Calculated properties

compound & symmetry & functional & result \\
\hline
Ag1 Au2 Zr1 & Pmmn & DFT (r2SCAN) & N_4d(E$_F$) of Zr in states/(eV·Zr atom) 1.25; N_4d(E$_F$) of Ag in states/(eV·Ag atom) 0.048; N_5d(E$_F$) of Au in states/(eV·Au atom) 0.10 \\
tantalum monophosphide & I4$_1$md & DFT (r2SCAN) & N_5d(E$_F$) of Ta in states/(eV·Ta atom) 0.066; N_3p(E$_F$) of P in states/(eV·P atom) 0.007 \\
ZrNi4 & C2/m & DFT (r2SCAN) & N_4d(E$_F$) of Zr in states/(eV·Zr atom) 0.56; N_3d(E$_F$) of Ni in states/(eV·Ni atom) 0.85 \\
Fe7 Si2 Y3 & R-3m & DFT (r2SCAN) & N_4d(E$_F$) of Y in states/(eV·Y atom) 0.45; N_3d(E$_F$) of Fe in states/(eV·Fe atom) 0.34; N_3p(E$_F$) of Si in states/(eV·Si atom) 0.19 \\
Nb2 V4 W3 & P-3m1 & DFT (r2SCAN) & N_4d(E$_F$) of Nb in states/(eV·Nb atom) 0.96; N_3d(E$_F$) of V in states/(eV·V atom) 1.33; N_5d(E$_F$) of W in states/(eV·W atom) 0.61 \\
Ge3 S2 Te1 Y6 & C2/m & r²SCAN+rVV10 & N_4d(E$_F$) of Y in states/(eV·Y atom) 0.17; N_4s(E$_F$) of Ge in states/(eV·Ge atom) 0.001; N_4p(E$_F$) of Ge in states/(eV·Ge atom) 0.20; N_5s(E$_F$) of Te in states/(eV·Te atom) 0.001; N_5p(E$_F$) of Te in states/(eV·Te atom) 0.057; N_3p(E$_F$) of S in states/(eV·S atom) 0.039 \\
SrSb3 & C2/m & r²SCAN+rVV10 & N_4d(E$_F$) of Sr in states/(eV·Sr atom) 0.065; N_5s(E$_F$) of Sb in states/(eV·Sb atom) 0.018; N_5p(E$_F$) of Sb in states/(eV·Sb atom) 0.15 \\
In1 Pt6 Zn1 & P4/mmm & DFT (r2SCAN) & N_5d(E$_F$) of Pt in states/(eV·Pt atom) 0.89; N_3d(E$_F$) of Zn in states/(eV·Zn atom) 0.014; N_5s(E$_F$) of In in states/(eV·In atom) 0.18; N_5p(E$_F$) of In in states/(eV·In atom) 0.11 \\